RPBE predicts that P at the Σ = 5 (310)[001] symmetric tilt grain boundary in bcc Mo (solute coverage 1.27 atoms/nm²) (remark: the same calculation in r2SCAN missed its lab check) has a ΔE_seg of the lowest-energy segregation site vs. the most stable bulk Mo site (negative = favourable) of -1.56 eV.